Within r2SCAN, a Zn atom (bonded to 4 O and 1 H; to 5 O without the defect; 1.77 Å from the defect) at an O vacancy holding one H (charge +1; as H on metal; the missing O was bonded to 1 In, 1 Ga and 1 Zn; nearest metals Ga at 1.7 Å, Zn at 2.0 Å, In at 2.3 Å, Ga at 2.8 Å and Ga at 3.3 Å) in amorphous InGaZnO4 with a low mass density of 5.53 g cm⁻³ (remark: such values missed their lab check; a learned potential made the glass; includes a lasting rearrangement of the glass) is found to have a quadrupole coupling C_Q of ⁶⁷Zn of 18.0 MHz and a field-gradient asymmetry η of 0.33.